Computed values

| crystal | space group | case | method | remark | result |
|---|---|---|---|---|---|
| O(2×2)/Ru(0001) surface with hcp-site O at 1/4 ML coverage | - | C atom (bonded to H and 2 C; one of 4 alike) of intact adsorbed NiCp2, coverage 0.99 × 10¹⁴ cm⁻² | RPBE ΔSCF on r2SCAN+rVV10 geometries | its lab check passed, but had no case like this; partly dissociated, with a bond stretched by over 18% | C 1s core-level binding energy (CLBE, Fermi-level reference, aligned to one measured peak) 283.33 eV |
| BN | F-43m | Ti on B's site, charge 0, spin 1/2, about D2d symmetry, nucleus: Ti with 4 N at 1.85 Å, part of the defect and with the most spin | r2SCAN on HSE06 geometries | transition-metal guests' couplings missed their lab check; much of the isotropic part may be the PAW potential's error; the orbital term is left out, and may be large; in a test radical the isotropic part was over 25% off the all-electron value | isotropic hyperfine parameter a for ⁴⁷Ti 30.8 MHz |
| reactant complex of the gas-phase addition Mo((CH3)3CN)2Cl2 + CH3OH → Mo((CH3)3CNH)((CH3)3CN)(CH3O)Cl2 | - | 2S+1 = 1 | ωB97M-V//ωB97X-D3(BJ) | not checked against measurements | enthalpy relative to the separated reactants at 298 K -52.8 kJ/mol |
| ordered Mg<sub>0.5</sub>Zn<sub>0.5</sub>O | Pmc2<sub>1</sub> | interstitial cobalt, chemically ordered alloy | DD-RSH-CAM | a lower state may be missing; a further charge may be stable; this method missed its lab check | highest thermodynamically stable charge state 3 e; q<sub>min</sub> (lowest stable charge state) 0.00 e |
| oxygen interstitial close to the amorphous Al<sub>2</sub>O<sub>3</sub>/amorphous In<sub>3</sub>GaZn<sub>2</sub>O<sub>8</sub> interface | - | in a-Al<sub>2</sub>O<sub>3</sub> 1.4 Å from interface 2, nearest neighbours 1 Al + 2 O when q = +2, 3 Al + 1 In when q = -2 | r²SCAN | one site in one model; one charge is only metastable; the glass itself may hold the carrier; the same calculation in HSE06 missed its lab check | thermodynamic transition level ε(+1/0) relative to the valence band maximum of amorphous In<sub>3</sub>GaZn<sub>2</sub>O<sub>8</sub> -0.70 eV |
| aqueous cleavage of the Si-N bond of Si(SiH3)(NH2)2-NHSiH3 (a cluster model of silicon-rich nitride) by HF with H3O⁺ | - | second alternative pathway (not the lowest found), associative, +3 explicit H2O, 1 M etchant preassociated | PBE0-D3(BJ)/SMD//B3LYP-D4 | this method missed its lab check; rough, as a constrained structure stands in for a saddle; ωB97M-V's Si-N barriers are far below those from measured etch rates | free energy of activation ΔG<sub>act</sub> (25 °C, max. rise from reactants or any prior minimum) 46.1 kJ/mol |
| Y,H-codoped polar orthorhombic Hf<sub>0.5</sub>Zr<sub>0.5</sub>O<sub>2</sub> (Pca2₁) with Y on 3.12% of cation sites and H on 1.56% of anion sites | - | unstressed, one Zr<sub>16</sub>Hf<sub>15</sub>YO<sub>63</sub>H SQS, uniform polarization inversion, SA-type oxygen displacement across the cation planes, Pbcm structure on the path | r2SCAN+rVV10 | this method missed its lab check; real films switch at far lower fields | intrinsic coercive field for forward switching, from the steepest slope of the energy path 15.1 MV/cm; intrinsic switching field from the maximum slope of the energy path, backward 15.1 MV/cm |
| diffusion of the interstitial F along the Σ5 (310)[001] symmetric tilt grain boundary in L12 Al3Sc | - | - | GGA-PBEsol | not checked against measurements | [1-30] migration barrier 1.23 eV |
| Si<sub>2</sub>H<sub>6</sub>* → 2 SiH<sub>3</sub>* on mixed Ni/Si-terminated NiSi(111) with 1.7 CH<sub>2</sub>CHCH<sub>2</sub>/nm² preadsorbed | - | slab area 1.16 × 10⁻¹⁴ cm² per cell | rev-vdW-DF2 | this method missed its lab check on clean surfaces' barriers; an adsorbed state may be short-lived; it may split as it lands; the saddle has no imaginary mode on a rigid slab; the surface itself rearranges; an earlier saddle may be higher | activation energy (E<sub>a</sub>) relative to the adsorbed reactant state 0.10 eV |
| near-interface In_Hf in an a-HfO<sub>2</sub>/a-In<sub>3</sub>GaZn<sub>2</sub>O<sub>8</sub> stack | - | site in the amorphous HfO<sub>2</sub> film, 5.6 Å off interface 2, CN = 6 (O) | r²SCAN | one site in one model; a metastable level in HSE06; the same calculation in HSE06 missed its lab check | thermodynamic transition level ε(0/-1) relative to the valence band maximum of amorphous In<sub>3</sub>GaZn<sub>2</sub>O<sub>8</sub> 0.36 eV |
| Ni(acac)2-based thermal ALD of nickel on nickel (111) with N<sub>2</sub>O as the reactant gas | - | doses: 10 Pa for 2 s then 100 Pa for 10 s, with 5 s purges, acac: acetylacetonate | a mean-field microkinetic model on rev-vdW-DF2 (worse than guessing on published processes) | this model missed its lab check; may miss an oxide, with no Hubbard U; the model has no sink for the precursor's carbon, so any that stays limits growth; no sign that the precursor is stable; rests on which adsorbates are assumed to crowd each other; the precursor may go on decomposing, so the real window may end far lower; the film may be impure | maximum deposition temperature within the ALD window, scanned from 50 to 400 °C 400 °C |
| monoclinic zirconium dioxide | - | selenium incorporated on the oxygen sublattice, charge -1, spin 1/2, on the O site with 3 Zr at a mean 2.09 Å, about C1 symmetry, nucleus: Se with 4 Zr at 2.48 to 2.96 Å and 3 O at 2.68 to 2.79 Å, part of the defect, 2.49 Å from the atom with the most spin | PBEsol on HSE06 geometries | - | integrated spin magnetization in the atom's Voronoi volume 0.010 electrons |
| amorphous In-Zn-O with In:Zn = 1:1 | - | In atom (bonded to 5 O; to 6 O without the defect; 2.06 Å from the defect) at an O vacancy (charge 0; the missing O was bonded to 2 In and 2 Zn; nearest metals Zn at 1.7 Å, In at 1.8 Å, In at 2.1 Å, Zn at 2.3 Å and Zn at 3.0 Å) | HSE06 on r2SCAN geometries | such values missed their lab check, which had only other elements; a learned potential made the glass; the sign means little, as η is near 1 | ¹¹⁵In quadrupolar coupling constant C_Q -125 MHz |
| Pbcn-phase HfO<sub>2</sub> with Mg and Mo substituting 3.12% and 3.12% of the cations, respectively | - | fully relaxed Hf<sub>30</sub>MgMoO<sub>64</sub> supercell, one special quasi-random structure | GGA-PBEsol | not checked against measurements | total energy relative to the ferroelectric orthorhombic phase (Pca21) 46.6 meV per formula unit |
| S-adsorbed Ge(100) (θ = 12.5 S/nm², clean starting surface: p(2×2), buckled dimers) | - | periodic surface cell, 1.28 nm² in area | r2SCAN+rVV10 | a rebuilt layer, which a real surface needn't reach | q_Ge from Bader analysis before modification, averaged over surface Ge that will bond to 1 added S -0.04 e; mean Bader charge of surface Ge bonded to 1 added S, after modification 0.39 e; pre-modification average Ge–Ge back-bond distance (bonds that remain unbroken) at surface Ge sites that bind 1 added S 2.498 Å; mean bond distance from surface Ge carrying 1 added S to its back-bonded Ge neighbors, intact bonds, after modification 2.471 Å |
| SiH<sub>3</sub>N(CH<sub>3</sub>)<sub>2</sub>* → N(CH<sub>3</sub>)<sub>2</sub>* + SiH<sub>3</sub>* on Si-terminated CoSi<sub>2</sub>(111) with 3.6 CO nm⁻² preadsorbed | - | slab area 1.12 × 10⁻¹⁴ cm² per cell | harmonic transition-state theory on rev-vdW-DF2 | this method missed its lab check on clean surfaces' barriers; a lower path may have been missed; may be too fast, as any rise to the separated fragments isn't counted | log10(k<sub>f</sub>/s⁻¹) at 200 °C 4.8; log10(k<sub>f</sub>/s⁻¹) at 300 °C 6.1; log10(k<sub>f</sub>/s⁻¹) at 400 °C 7.0 |